{"formula": "amorphous silicon magnesium zirconium oxide (Mg/(Si+Mg+Zr) = 0.37, Zr/(Si+Mg+Zr) = 0.05)", "xc": "r2SCAN+rVV10", "remark": "a learned potential made the glass", "density [g/cm³]": 2.807, "Young's modulus [GPa]": 88.9, "mean coordination of the cations": 4.41, "mean bond length [Å]": 1.824, "formation energy [eV/atom]": -3.02}
{"formula": "amorphous SiYBON (25.1 at.% Si, 9 at.% Y, 3.4 at.% B, 50 at.% O and 12.5 at.% N)", "xc": "r2SCAN+rVV10", "remark": "a learned potential made the glass", "density [g/cm³]": 3.244, "Young's modulus [GPa]": 99.1, "mean coordination of the cations": 4.45, "mean bond length [Å]": 1.867, "formation energy [eV/atom]": -2.70}
{"formula": "amorphous tin tungsten magnesium oxide (W/(Sn+W+Mg) = 0.16, Mg/(Sn+W+Mg) = 0.13)", "xc": "r2SCAN with HSE06's shift", "remark": "a learned potential made the glass", "calculated Tauc gap [eV]": 3.25, "refractive index at 633 nm": 2.019}
{"formula": "amorphous Si73Al22Zn5 oxide", "xc": "r2SCAN+rVV10", "remark": "a learned potential made the glass", "density [g/cm³]": 2.438, "Young's modulus [GPa]": 74.6, "mean coordination of the cations": 4.02, "mean bond length [Å]": 1.672, "formation energy [eV/atom]": -2.93}